DFT results

KCaRu2O8 (space group P-3m1) / DFT (r2SCAN) / magnetic moment 0.25 μB/atom